First-principles data

According to r2SCAN meta-GGA, Ag2AuTlTiS4 in P-42m has an E_f of -0.63 eV/atom.
At the r2SCAN meta-GGA level, Li2ZnSiS2Se2 in C2 shows a lowest optical phonon frequency at Γ (imaginary shown as negative) of 88.91 cm^-1.
According to PET-OMAD-S (machine-learned potential), Pt2SO in Fmmm has a compression modulus of 148 GPa.
At the DFT (PBEsol) level, SrPb3S4 in R-3m (uniaxial [1-100] strain of +1%, laterally clamped) (remark: doubtful) shows a static dielectric constant ε0 of 67.7.
According to MACE-MPA-0 (machine-learned potential), TaRuAl in Cmcm has a lowest optical phonon frequency at Γ (imaginary shown as negative) of 86.06 cm^-1.
At the r2SCAN meta-GGA level, ordered Sn0.5Ge0.5 in P-6m2 shows a volume of 28.8 Å³ per atom.
At the revPBE0 level, CsPbO6I in P312 shows a calculated band gap Eg of 3.83 eV.
According to HISS, V2NbFe in Fm-3m has a volume of 13.1 Å³ per atom.
At the HSE06 hybrid DFT level, Al2Si in P4/nmm shows an E_f of 0.18 eV/atom.
According to HSE06 hybrid DFT, Ti2PdRhZn2In2 in P-4m2 has an E_f of -0.47 eV/atom.
At the DFT (PBEsol) level, Cu2SiS3 in Cmc2_1 shows a volume of 17.1 Å³ per atom.
At the DFT (PBEsol) level, CdGeTeO6 in P312 shows a CBM effective mass of 0.25 mₑ.